Computed values

An ordered monolayer of the alcohol C4H10O (R-OH → RO* + ½ H2, R = butyl) on clean tungsten (110) surface (4.72 molecules per nm², 1 per cell) was studied in rev-vdW-DF2 (remark: this kind of calculation missed its lab check), where its monolayer height, measured from the uncoated surface's highest atom to the molecules' highest atom with H omitted equals 5.7 Å.
Within r2SCAN-D4//PBE0-D3(BJ), the gas-phase reaction GaMe2(NEtMe) → GaMe2 + NEtMe (remark: not checked against measurements) is found to have a DH_298 (bond dissociation enthalpy) of 308.0 kJ/mol.
Within ωB97X-D3(BJ), the gas-phase silylation MoO2(acac)2 + SiH4 → MoO2(SiH3)(acac) + Hacac (Hacac: acetylacetone (enol), acac: acetylacetonate) is found to have a distance between the Mo and O atoms of the reacting bond in the first reactant of 2.00 Å, a Mayer bond order of the first reactant's reacting molybdenum–oxygen bond of 0.95, a Hirshfeld charge of Mo in the first reactant of 0.93 e, an internuclear distance of the reacting H–Si bond in the second reactant of 1.48 Å and a H-Si Mayer BO (reacting bond, reactant 2) of 0.96.
A Zn atom (bonded to 4 O; 2.91 Å from the defect) at interstitial H (charge -1; as a hydroxyl; nearest metals Zn at 2.3 Å, In at 2.6 Å, In at 2.8 Å, Zn at 2.9 Å and In at 2.9 Å) in a-In–Ga–Zn–O with cation ratio In:Ga:Zn = 5:1:6 was studied in DFT (r2SCAN) (remark: such values missed their lab check; a learned potential made the glass; it may ionize in a larger cell; metals trap two of the electrons, and in HSE06 such forms are almost never as stable as charge +1), where its ⁶⁷Zn quadrupole coupling constant (C_Q) equals 18.0 MHz and its asymmetry parameter of the nuclear quadrupole interaction equals 0.41.